Simulation summary

formula & system & functional & remark & result \\
\hline
the aqueous cleavage of the Si-N bond of Si(NH2)3-NH2 (a cluster model of silicon nitride) by HF & 3 further explicit waters, etchant at 1 mol/L, associative path & PBE0-D3(BJ)/SMD//B3LYP-D4 & this method missed its lab check; ωB97M-V's Si-N barriers are far below those from measured etch rates & largest free energy barrier at 25 °C measured from the reactants or any preceding minimum 21.1 kJ/mol; decadic logarithm of the Eyring–Polanyi rate per bond in s⁻¹ at 25 °C with etchant at 1 mol dm⁻³ 9.1 \\
silicon (100) surface in the 2×1 reconstruction with one fluorine atom at each end of every dimer & etch step (*Si)CF3 + HF(g) → *SiF + CHF3(g) (HF breaking the last C-Si back bond; once the site has reacted with 2 F2; C in place of the reacting Si atom), simulation cell of 1.18 nm² & r2SCAN+rVV10 & may include the relief of strain in an etched pit & zero-point vibrational energy (ZPVE) correction to the reaction energy, with reactants and products at infinite separation 0.12 eV \\